DFT results

formula	space group	case	method	remark	result
RaMnWO₆	P312	at 6 GPa	hybrid DFT (HSE06)	-	unit-cell edge length a 5.072 Å; cell parameter along the c axis 5.705 Å; calculated density 7.328 g cm⁻³; average nearest-neighbor distance 1.973 Å; ⟨d_NN⟩ (W site, 6-fold coordination) 1.905 Å
Zr₂FeAl₃	R3̄m	spins up-up-down-down	SOGGA	-	electronic DOS in a window of about ±0.4 eV centered on the Fermi energy 0.971 states/eV per atom; maximum spin magnetic moment on a single atom 1.641 μB; energy referenced to the calculation started from parallel spins 21.70 meV per Fe atom
Pt₂NiAl₃	Ibam	-	TM	-	power reflection coefficient at 589 nm 66.12 %; refractive index n (λ = 589 nm) 2.585; imaginary refractive index (589 nm) 4.203; refractive index n (λ = 193 nm) 1.043; imaginary refractive index (193 nm) 1.792
Nb8Co4SnSb3	Cm	-	DFT (r2SCAN)	doubtful: a missing or small moment may come from starting with too little spin, or none	electronic DOS in a window of about ±0.4 eV centered on the Fermi energy 0.710 states/eV per atom
Pb2Hf2ZrO8	C2/m	-	WC	doubtful	CBM effective mass 1.04 m_e
Li₂CuTaSe₂S₂	Fmm2	-	GW (G₀W₀@HSE06)	-	calculated E_g (direct) 2.702 eV
NbWMo₂	Fm3̄m	-	MACE-MPA-0 (machine-learned potential)	-	lowest optical phonon frequency at Γ (imaginary shown as negative) 174.2 cm⁻¹
Zn₅SeTe₄	I4̄m2	-	CAM-B3LYP	without LO-TO splitting	highest Γ-point phonon frequency 216 cm⁻¹